Calculated properties

| Crystal | Symmetry | System | Theory | Remark | Result |
|---|---|---|---|---|---|
| diamond cubic silicon | - | N–C defect pair (Nᵢ–Cᵢ), charge 0, spin 1/2, about Cs symmetry, nucleus: N with 3 Si at 1.72 to 1.77 Å, part of the defect, 2.56 Å from the atom with the most spin | r²SCAN on HSE06 geometries | - | quadrupole coupling eQVzz/h of ¹⁴N -1.81 MHz; net spin on the atom (in its Voronoi cell) -0.002 electrons |
| O/Cu(111) at 0.25 ML coverage | - | - | r²SCAN+rVV10 | the added element's arrangement is assumed | d-band centre of top-layer Cu relative to the Fermi level -2.84 eV |
| F⁻ + Ta(OH)⁺ ion-pair channel of gas-phase TaF(OH) under electron impact | - | - | CCSD(T)//ωB97X-D3(BJ) | not checked against measurements; a ground state's spin is unsure | thermochemical threshold energy at 0 K 10.21 eV |
| polar orthorhombic ZrO₂ (space group 29) with cation-site Sr at 3.12% and compensating O vacancies on 1.56% of the O sublattice | - | film orientation (001), biaxial strain +2%, one Zr₃₁SrO₆₃ SQS, switching path: uniform, via tetragonal | r²SCAN+rVV10 | not checked against measurements; the tetragonal structure is no minimum here, so the path may pass by others | switching barrier 35.5 meV per formula unit; energy of the reversed state relative to the start, with the dopants left in place 19.0 meV per formula unit; spontaneous polarization (half the charge switched along c) 40.7 μC/cm² |
| P substituting for Ni at the Σ5 (310)[001] symmetric tilt grain boundary in NiAl with the CsCl structure | - | solute concentration at the boundary of 1 atom/0.78 nm² | RPBE | not checked against measurements | Rice-Wang change in the work of separation per solute atom (negative if embrittling) (solute at its most stable site on either fracture surface) -1.22 eV |
| gaseous SiMe(OSiH3)⁺ | - | doublet, cation of: methyl(siloxo)silicon | ωB97X-D3(BJ) | - | Hirshfeld charge on the central Si atom 0.75 e; Hirshfeld charge on the methyl ligand 0.16 e; Hirshfeld charge on the siloxo ligand 0.08 e; Hirshfeld spin population on the central Si atom 0.68; Hirshfeld spin population on the methyl ligand 0.22; Hirshfeld spin population on the siloxo ligand 0.10 |
| reaction Ir(EtCp)* → Ir* + (EtCp)* on Ir(111) | - | - | r²SCAN+rVV10//rev-vdW-DF2 | the same calculation in rev-vdW-DF2 missed its lab check; the saddle has no imaginary mode on a rigid slab; DFT didn't follow the whole path | activation barrier from the adsorbed reactant 1.77 eV |
| tetragonal copper dialuminide (CuAl₂) | I4/mcm | suspended 0.48 nm diameter [001]-oriented nanowire, wire stoichiometry Al₄Cu₂, 6 atoms in the 1D unit cell | PBEsol on rescaled r²SCAN geometries | - | density of states at the Fermi level (broadened, with the Fermi level inside its gap) 0.204 states/(eV atom) |
| the asymmetric 22.6° grain boundary (13 -11 3)/(7 13 -9) (Σ13) in fluorite CoSi2 | - | - | r²SCAN + Landauer transport | this method missed its lab check on pure metals' clean boundaries | specific resistance 1.98 fΩ m²; mean electron reflection probability (incident from the (13 -11 3) grain) 61.3 %; mean electron reflection probability (incident from the (7 13 -9) grain) 61.9 %; Landauer conductance per area 0.3105 ×10¹⁵ S/m² |
| low quartz (silica) | - | Cu–B defect pair (Cuᵢ–B_Si), charge -1, spin 1/2, about C2 symmetry, nucleus: Si with 4 O at 1.65 to 1.71 Å and 1 Cu at 2.34 Å, 2.34 Å from the atom with the most spin | DD-PBE0 on HSE06 geometries | this charge is never the stable one | net spin on the atom (in its Voronoi cell) 0.248 electrons |
| gas-phase dissociative ionization e⁻ + MeNO2 → CH2NO2⁺ (rearranged) + H + 2 e⁻ | - | parent molecule: nitromethane | B2GP-PLYP-D3(BJ)//ωB97X-D3(BJ) | this method's mean absolute error is over its lab check's limit | thermochemical threshold energy at 0 K 13.51 eV |
| In-Ga-O in the amorphous phase (In:Ga at. ratio 3:1) | - | O atom (bonded to 3 In; 3.89 Å from the defect) at interstitial H (charge -1; as a hydroxyl; nearest metals In at 2.5 Å, In at 2.7 Å, In at 2.7 Å, In at 2.7 Å and In at 2.8 Å) | DFT-r2SCAN | such values missed their lab check; a learned potential made the glass; it may ionize in a larger cell; metals trap two of the electrons, and in HSE06 such forms are almost never as stable as charge +1 | quadrupole coupling C_Q of ¹⁷O 3.63 MHz; field-gradient asymmetry η 0.64 |
| a-InGaZnO₄ at a low density of 5.24 g/cm³ | - | O atom (bonded to 1 In and 2 Ga at 1.84 to 2.11 Å) (the lower in coupling of 2 such), melt-quench model no. 1, without defects | LAK on r²SCAN geometries | such values missed their lab check; a learned potential made the glass | quadrupole coupling C_Q of ¹⁷O -4.69 MHz |
| the aqueous cleavage of the Si-Ge bond of SiH2F-GeH3 (a cluster model of SiGe) by F⁻ | - | 3 further explicit waters, etchant at 1 mol/L, associative path | ωB97M-V/SMD//B3LYP-D4 | this method missed its lab check; the change with temperature is unreliable; ωB97M-V's barriers for Ge and SiGe are far above those from measured etch rates | Gibbs energy barrier at 80 °C (largest rise from the reactants or any minimum reached first) 56.2 kJ/mol; log10 of the Eyring rate per bond in s⁻¹ (80 °C, 1 mol/L of etchant) 4.5 |
| Sr-site-substituted SrTiO₃ in the perovskite structure (4 Ca per 8 f.u.) | - | single quasirandom P1 structure, (111) thin film at a biaxial misfit strain of 0%, pseudocubic lattice parameters a ≤ b ≤ c | DFT (LDA) | the same calculation in PBEsol on the r2SCAN+rVV10 structure missed its lab check | optical permittivity along a 6.17; optical permittivity along b 6.14; optical permittivity along c 5.75 |
| gas-phase reaction Co(CH2CHCH2)(CO)3 → Co(CO)3 + CH2CHCH2 | - | - | rev-vdW-DF2//PBE0-D3(BJ) | not checked against measurements | reaction enthalpy at 298 K 272.9 kJ/mol |